{"formula": "CsNa2RhCl6", "sg": "R-3", "case": "at 6 GPa", "xc": "r2SCAN", "static k value": 5}
{"formula": "lanthanum iridium copper carbide (La2IrCuC)", "sg": "P4/mmm, No. 123", "xc": "SevenNet-0 (machine-learned potential)", "arithmetic mean of the Voigt and Reuss shear moduli [GPa]": 13.29, "isotropic Young's modulus in the Voigt–Reuss–Hill (VRH) scheme [GPa]": 37.93, "C11 [GPa]": 100.5, "C12 [GPa]": 52.11, "C13 [GPa]": 68.78, "C33 [GPa]": 304.1}
{"formula": "Hg1 Se2 Te2 Zn3", "sg": "R3m, No. 160", "xc": "MACE-MPA-0 (machine-learned potential)", "bulk modulus [GPa]": 44}
{"formula": "Mg6RhIn2", "sg": "P-62m", "xc": "PBEsol", "remark": "without LO-TO splitting", "highest optical phonon frequency at Γ [cm⁻¹]": 265}